First-principles data

1. surface step Al(CH3)2* + CuCl* → Al(CH3)2Cl* + Cu* on the Al/Cu-terminated (101) surface of θ-CuAl2: rev-vdW-DF2 (remark: the saddle is only one stage's, and another may be higher; DFT didn't follow the whole path) stretched Cu-Cl bond length in the TS geometry (bond breaking) 2.88 angstrom, forming Al-Cl bond distance at the TS 2.55 angstrom, abs(ν_imag) at the TS, rigid slab 41 cm⁻¹, q_Bader(ads) at the TS -1.07 e, ZPE correction to Ea,fwd 0.01 eV